Calculated properties

formula; symmetry; system; theory; remark; result
hcp iron; P6_3/mmc, no. 194; -; vdW-DF-cx; -; "density of states within about 0.2 eV of the Fermi energy 1.215 states/eV per atom; avg. Fermi velocity vF 3.733 10⁵ m/s"
orthorhombic KNa2H2F; Amm2, no. 38; -; DFT-PBEsol; -; "direction-averaged hole mass mh (harmonic mean) 1.606 m0; arithmetic mean of the Voigt and Reuss shear moduli 17.01 GPa; Hill-averaged Young's modulus 41.74 GPa; maximum zone-centre phonon frequency ω_max of the modelled cell 887.0 1/cm; formation energy referenced to the I4/mmm phases of K3H2F and Na3H2F 37.09 meV per atom; Voigt-Reuss-Hill Poisson ratio ν_VRH 0.227"
SnGeSi; P-3m1; +3.6% shear strain between [11-20] and [1-100]; DFT-PBEsol; without LO-TO splitting; highest-frequency Γ mode without LO–TO splitting 413 1/cm
orthorhombic Au3SeF2; Immm, no. 71; -; DFT-HSE06; without LO-TO splitting; highest-frequency Γ mode without LO–TO splitting 267 1/cm
tetragonal ordered Zn0.25Cd0.5Hg0.25S; P-42m, no. 111; -; r²SCANh; -; calculated band-gap energy 1.76 eV
orthorhombic Sr2Pd2Ag; Immm, no. 71; -; DFT-HSE06; -; Debye temperature ΘD from the average sound velocity 200.3 K
orthorhombic TaSi; Pnma, no. 62; uniaxial strain ∥ [001]: +0.5%; DFT-PBEsol; without LO-TO splitting; highest-frequency Γ mode without LO–TO splitting 443 1/cm
orthorhombic AlIn2N3; Imm2, no. 44; -; PET-OMAD-S (machine-learned potential); -; ΔHf -0.47 eV/atom